First-principles data

TiMo₃CN₃ (Pm3̄m, #221) was studied in SevenNet-l3i5 (machine-learned potential), where its K0 equals 254 GPa.

Within PET-OMat-S (machine-learned potential), In₂Ga₂AlAs₅ (R3m, #160) is found to have a K0 of 55 GPa.

Ba₄Ag (Pm3̄m, #221) was studied in HSE, where its K0 equals 12 GPa.

GaAl₄P₅ (I4̄m2, #119) was studied in MACE-MPA-0 (machine-learned potential), where its K0 equals 93 GPa.